Simulation summary

| Crystal | Space group | Functional | Result |
|---|---|---|---|
| Mn3S8Ti3 | #166 | r2SCAN | magnetic moment on the titanium atom -0.45 μB |
| AgZr7 | #225 | r2SCAN | mean Zr Bader volume 21.9 Å3; mean Ag Bader volume 25.5 Å3 |
| C16H13NO3 | P-1 | r2SCAN+rVV10 | nearest-neighbour bond length d(H–O) 1.00 Å; nearest-neighbour bond length d(C–H) 1.08 Å; nearest-neighbour bond length d(C–O) 1.24 Å; nearest-neighbour bond length d(C–N) 1.34 Å; shortest C–C bond length 1.36 Å |
| Ba2Co2F11 | #145 | r2SCAN+U | elastic shear modulus 14.7 GPa; tensile modulus 33.1 GPa; Poisson's coefficient ν 0.13; D_calc 4.32 g cm⁻³; bulk modulus 13.4 GPa; Ranganathan–Ostoja-Starzewski anisotropy index 0.58 |
| GaSc2Si | #11 | r2SCAN | imaginary part of the interband dielectric function at 3 eV 13; imaginary part of the interband dielectric function at 5 eV 11 |
| KH3Se2O8 | P21/c | HSE06 | calculated band gap 5.83 eV |
| Au4Ba2MgSi3 | #115 | r2SCAN | unscreened Drude plasma frequency ħω_p 4.40 eV; minimum principal-axis bare plasma energy ħω_p,min 4.02 eV; ħω of the lowest plasmon 11.88 eV; absorptance averaged over the solar spectrum in the opaque limit 43 %; light transmittance τv of a 10 nm layer 26 %; hyperbolic bandwidth 0.00 eV |
| Au6Ba2BiGa | #12 | r2SCAN | average partial charge on barium by Bader partitioning 1.41 e; average partial charge on gold by Bader partitioning -0.57 e; average partial charge on gallium by Bader partitioning 0.60 e; average partial charge on bismuth by Bader partitioning 0.02 e |
| Hf2SiZn | #11 | r2SCAN | mean Hf Bader volume 15.5 Å3; mean Zn Bader volume 18.4 Å3; mean Si Bader volume 21.2 Å3 |
| AcBr3 | #176 | r2SCAN+rVV10 | first-order pressure coefficient of the electronic gap -33.0 meV/GPa; calculated ∂Eg/∂(ln V) 0.95 eV; calculated volume deformation potential of the minimum direct band gap 0.95 eV; bulk modulus 28.6 GPa |
| Ag2CaCuF6 | #14 | r2SCAN | saturation magnetic polarisation Js 0.084 T |
| Al3Co | #136 | r2SCAN | wavelength at the reflectance minimum 600 nm; R at the reflectance dip 45 % |
| C6H8N2O2S | #2 | r2SCAN+rVV10 | hole effective mass along a direction 16° from [10−1] 18 m_e; hole effective mass along a direction 15° from [101] 25 m_e |
| Ca2IrRh3Sn4 | #115 | r2SCAN | σ_abs/V for a small spherical nanoparticle in water at λ = 400–700 nm 27 μm²/μm³; σ_abs/V for a small spherical nanoparticle in water at λ = 700–1350 nm 5.3 μm²/μm³ |
| CdMgRb4Sn2 | #12 | r2SCAN | average partial charge on rubidium by Bader partitioning 0.70 e; average partial charge on magnesium by Bader partitioning 1.10 e; average partial charge on cadmium by Bader partitioning -0.46 e; average partial charge on tin by Bader partitioning -1.72 e |
| ScNiSi | Pnma | r2SCAN | average partial charge on scandium by Bader partitioning 1.59 e; average partial charge on nickel by Bader partitioning -0.91 e; average partial charge on silicon by Bader partitioning -0.68 e |